Crystal; System; Theory; Remark; C_Q(¹⁷O) [MHz]; Electric field gradient asymmetry parameter
amorphous multicomponent oxide with In, Ga and Zn cations in a mole ratio of 2:3:1; "O atom (bonded to 3 Ga and 1 Zn; to 3 Ga without the defect; 2.72 Å from the defect) at an O vacancy (charge +2; the missing O was bonded to 1 In, 1 Ga and 1 Zn; nearest metals Zn at 2.3 Å, In at 2.4 Å, Ga at 2.6 Å, In at 3.0 Å and In at 3.2 Å)"; r2SCAN; "such values missed their lab check; a learned potential made the glass; includes a lasting rearrangement of the glass; the sign means little, as η is near 1"; 1.88; 0.93